Computed values

formula & symmetry & case & method & computed energy gap [eV] \\
\hline
In$_4$CdP$_4$Se & R3m, rhombohedral & under +3.6% shear between [1$\bar{1}$00] and [11$\bar{2}$0] & evGW0@r2SCAN & 1.15 \\